Computed values

compound	symmetry	system	functional	result	measured
Rh5AuC4	#2	-	r2SCAN	density ρ 9.94 g/cm^3; energy relative to competing phases 77 meV per atom; cohesive energy per atom 6.03 eV/atom; total DOS at the Fermi energy 0.75 per eV per atom	-
InWO4	C2/m	-	r2SCAN	density ρ 8.41 g/cm^3; cohesive energy per atom 5.68 eV/atom	-
Zr3PtB3	#12	-	r2SCAN	density ρ 8.52 g/cm^3; energy relative to competing phases 68 meV per atom; cohesive energy per atom 6.87 eV/atom; total DOS at the Fermi energy 0.38 per eV per atom	-
AlPO4	#2	-	r2SCAN	density ρ 2.64 g/cm^3; energy relative to competing phases 184 meV per atom; cohesive energy per atom 5.73 eV/atom	AlPO4 (berlinite, P3121): density = 2.616 g/cm³ (X-ray cell)
W2Co3Be	#194	-	r2SCAN	density ρ 12.96 g/cm^3; energy relative to competing phases 78 meV per atom; cohesive energy per atom 5.65 eV/atom; total DOS at the Fermi energy 0.95 per eV per atom	-
Lu3O4	#2	-	r2SCAN	density ρ 9.39 g/cm^3; energy relative to competing phases 56 meV per atom; cohesive energy per atom 7.10 eV/atom	-
ZrSnF6	Cmce	no spin	r²SCAN+rVV10	density ρ 4.87 g/cm^3; cohesive energy per atom 5.25 eV/atom	ZrSnF6 (phase not stated): density = 4.21 g/cm³ (298 K)
KLaAg6Sc3NbO12	#149	-	r2SCAN	density ρ 5.59 g/cm^3; cohesive energy per atom 5.28 eV/atom	-
VS	Pnma	-	PBEsol	density ρ 5.30 g/cm^3; total DOS at the Fermi energy 0.93 per eV per atom	VS (phase not stated): density = 4.89 g/cm³
ZnTi2Te4	#8	-	r2SCAN	density ρ 5.81 g/cm^3; energy relative to competing phases 95 meV per atom; cohesive energy per atom 3.53 eV/atom; total DOS at the Fermi energy 0.08 per eV per atom	-
AgMnFeO4	#10	-	r²SCAN+U	density ρ 5.11 g/cm^3; energy relative to competing phases 58 meV per atom	-
Zn2BeIn4Te9	#5	-	r²SCAN+rVV10	density ρ 5.63 g/cm^3; energy relative to competing phases 18 meV per atom; cohesive energy per atom 2.98 eV/atom	-
DyCrGeO5	C2/c	-	r2SCAN	density ρ 6.55 g/cm^3; energy relative to competing phases 75 meV per atom	-
AgZn2AlTe4	#121	-	r²SCAN+rVV10	density ρ 5.52 g/cm^3; energy relative to competing phases 5 meV per atom; cohesive energy per atom 3.00 eV/atom	-
NiMnS2	#58	-	r²SCAN+rVV10	density ρ 4.83 g/cm^3; energy relative to competing phases 23 meV per atom; cohesive energy per atom 4.41 eV/atom	-
FeSb3O6	#14	-	r²SCAN+U+rVV10	density ρ 5.77 g/cm^3; energy relative to competing phases 9 meV per atom	-
Zn2GaSbN4	#6	-	r²SCAN+rVV10	density ρ 6.71 g/cm^3; energy relative to competing phases 154 meV per atom; cohesive energy per atom 3.61 eV/atom	-
AlB2-type MnB2	-	-	r2SCAN	density ρ 5.38 g/cm^3; energy relative to competing phases 3 meV per atom; cohesive energy per atom 5.54 eV/atom; total DOS at the Fermi energy 0.08 per eV per atom	density = 5.3 g/cm³
CuAl3O5	#11	-	r2SCAN	density ρ 4.27 g/cm^3; energy relative to competing phases 40 meV per atom; cohesive energy per atom 6.02 eV/atom	-
Li2Ca9Ni2Pd5N4	#25	-	r2SCAN	density ρ 4.49 g/cm^3; energy relative to competing phases 53 meV per atom; cohesive energy per atom 3.91 eV/atom; total DOS at the Fermi energy 0.16 per eV per atom	-
CuVO2	#166	-	r2SCAN	density ρ 5.60 g/cm^3; energy relative to competing phases 119 meV per atom; cohesive energy per atom 5.42 eV/atom	-
SrTiO2(TeO3)	#2	-	r2SCAN	density ρ 4.92 g/cm^3; cohesive energy per atom 5.41 eV/atom	-
NbCrC2	#166	-	PBEsol	density ρ 7.22 g/cm^3; energy relative to competing phases 193 meV per atom; total DOS at the Fermi energy 0.23 per eV per atom	-
NaNbO3	C2/c	-	r2SCAN	density ρ 3.84 g/cm^3; energy relative to competing phases 101 meV per atom; cohesive energy per atom 5.85 eV/atom	NaNbO3 (orthorhombic, Pbcm): density = 4.55 g/cm³
CsCuMoS4	#82	-	r2SCAN	density ρ 3.67 g/cm^3; energy relative to competing phases -14 meV per atom; cohesive energy per atom 4.05 eV/atom	-
Zr2SnS6	#12	-	r²SCAN+rVV10	density ρ 3.94 g/cm^3; energy relative to competing phases 38 meV per atom; cohesive energy per atom 5.10 eV/atom	-
Fe3RuAl4	#139	-	r2SCAN	density ρ 6.09 g/cm^3; energy relative to competing phases 117 meV per atom; cohesive energy per atom 4.65 eV/atom; total DOS at the Fermi energy 0.50 per eV per atom	-
Zr3O5(O2)	P21/m	-	r²SCAN+rVV10	density ρ 5.60 g/cm^3; energy relative to competing phases 104 meV per atom; cohesive energy per atom 7.11 eV/atom	-
Cr3Ru2Al8	I-43m	-	r2SCAN	density ρ 5.03 g/cm^3; cohesive energy per atom 4.35 eV/atom; total DOS at the Fermi energy 0.366 per eV per atom	-
Hf2TiO5	#1	-	r²SCAN+U	density ρ 8.33 g/cm^3; energy relative to competing phases 53 meV per atom	-
Li2Mn3Rh2O10	#80	-	r²SCAN+U	density ρ 5.11 g/cm^3; energy relative to competing phases 12 meV per atom	-
Sc2Te3	P21/m	-	r²SCAN+rVV10	density ρ 5.24 g/cm^3; cohesive energy per atom 4.61 eV/atom	Sc2Te3 (phase not stated): density = 5.29 g/cm³, cohesive energy = 4.38 eV per atom (heats of formation)